ωB97X-D3(BJ) (ωB97X-V for some structures) run on the gas-phase ligand exchange MoOF4 + SiH3N(CH3)2 → MoO(N(CH3)2)F3 + SiH3F finished: activation entropy at 298 K and 1 bar (from separated reactants, singlet path) = -198.6 J/(mol K), zero-point contribution to the activation enthalpy (from separated reactants, singlet path) = 8.4 kJ/mol
RPBE run on S diffusion along the Σ11 (113)[1-10] symmetric tilt grain boundary in fcc Rh (remark: the same calculation in r2SCAN missed its lab check) finished: segregation energy from its most stable site in bulk Rh (negative if bound) = -0.63 eV
RPBE run on fcc Al(111) / Si-terminated fluorite CoSi2(111) junction, listed bottom to top, common cell with 7:4 surface unit cells, peak strain 0.3%, successive crystals' close-packed directions rotated 19° (remark: the same calculation in r2SCAN missed its lab check; an idealized interface) finished: work of adhesion (between the lower Al and the upper CoSi2) = 1.50 J/m²
r2SCAN molecular dynamics run on bare Cu(111), one impact of a neutral 25 eV Ar atom, incident along the normal, aimed at a point 0.1 Å from the highest Cu atom, on a line that passes 0.10 Å from Cu at the top and 1.36 Å from Cu 2.1 Å below the top, slab at 0 K, depths below the host's highest atom, negative above it (remark: one trajectory, not a mean) finished: depth of the projectile (at 1.2 fs) = -3.97 Å, depth of the projectile (at 7.1 fs) = -3.32 Å, depth of the projectile (at 13 fs) = -2.67 Å, depth of the projectile (at 19 fs) = -2.02 Å, depth of the projectile (at 25.6 fs) = -1.39 Å, depth of the projectile (at 27.1 fs) = -1.29 Å
r2SCAN ΔSCF on r2SCAN+rVV10 geometries run on hydroxylated α-cristobalite SiO2(101) (single silanols, 4.9 OH/nm²), C atom (in C7H13N2Zr; bonded to 3 H and N; one of 2 alike) of the adsorbed product of the step O-Zr(C5H5)(NMe2)2* + NH3 → O-Zr(C5H5)(NH2)(NMe2)* + HNMe2 (earlier: ZrCp(NMe2)3 binds at O-H and loses NMe2 as HNMe2), surface coverage 0.61 nm⁻² (remark: not checked against measurements; the product may have lower forms) finished: core-level C 1s binding-energy shift (relative to C bonded to 3 H and N in gaseous ZrCp(NMe2)3) = 0.40 eV, initial-state part of the C 1s shift (relative to C bonded to 3 H and N in gaseous ZrCp(NMe2)3) = 0.80 eV, final-state (screening) part of the C 1s shift (relative to C bonded to 3 H and N in gaseous ZrCp(NMe2)3) = -0.40 eV
r2SCAN+rVV10 run on Si(100)-(2×1), with one H on each dimer atom, band of the C-C stretch of CH bonded to two C and Ru (the higher in wavenumber of 2 such; 2 modes per cell) at the reacting site after the step Si-H* + RuCp2 → Si-Ru(C5H5)* + CpH, 1.2 nm² cell (remark: the product may have lower forms) finished: mean length of the stretching bonds = 1.431 Å, Cartesian force constant between the bond's two atoms (along the bond) = 27.5 eV/Å², share of the named motion in the band = 68 %
r2SCAN-D4/SMD//B3LYP-D4 with 12 explicit outer waters run on the aqueous equilibrium [RuO3(OH)(H2O)]⁻ ⇌ [RuO3(OH)2]²⁻ + H⁺ (remark: the same calculation in ωB97M-V/SMD missed its lab check; the method's mean absolute error on like measurements is 2.6 log units) finished: pKa at 25 °C = 6.1
RPBE//rev-vdW-DF2 run on reaction SiH2Br* → SiH2* + Br* on Si-terminated ZrSi2(021) (axes c < a < b) finished: activation barrier from the adsorbed reactant = 0.63 eV